DFT results

Within r2SCAN+rVV10, W2Re3O2N8H5 (Cm, #8) is found to have a modulus of rigidity of 56 GPa and a Young's modulus E of 151 GPa.

CF2 (Pnma) was studied in r2SCAN+rVV10, where its modulus of rigidity equals 17 GPa and its Young's modulus E equals 42 GPa.

Within r2SCAN+D4, 1T-silicon ditelluride is found to have a modulus of rigidity of 11 GPa and a Young's modulus E of 30 GPa.

RbBaVSe4 (Pnma) was studied in r²SCAN, where its modulus of rigidity equals 13 GPa and its Young's modulus E equals 33 GPa.

Zr16PbC8BiTe6 (Amm2) was studied in r²SCAN, where its modulus of rigidity equals 88 GPa and its Young's modulus E equals 218 GPa.

Within r²SCAN, Hf2TaSi2 (P4/mbm, #127) is found to have a modulus of rigidity of 122 GPa and a Young's modulus E of 297 GPa.

Within r²SCAN, KNaSbOF5 (P4212, #90) is found to have a modulus of rigidity of 11 GPa and a Young's modulus E of 30 GPa.

Cs2Hf12N15 (C2/m, #12) was studied in r²SCAN, where its modulus of rigidity equals 71 GPa and its Young's modulus E equals 183 GPa.

Within r2SCAN+rVV10, CaSnSe2 (I41/amd, #141) is found to have a modulus of rigidity of 31 GPa and a Young's modulus E of 78 GPa.

Within r²SCAN, W (Im-3m) is found to have a modulus of rigidity of 162 GPa and a Young's modulus E of 417 GPa. Experimentally, it has a shear modulus of 152 GPa (single crystal, same in all directions) and a Young's modulus of 415 GPa (polycrystal, annealed, 99.5 wt% W).

Within r²SCAN, YScGe3 (P63/mmc, #194) is found to have a modulus of rigidity of 31 GPa and a Young's modulus E of 82 GPa.

Within r²SCAN, NaSr2CoN3 (P21/m, #11) is found to have a modulus of rigidity of 25 GPa and a Young's modulus E of 63 GPa.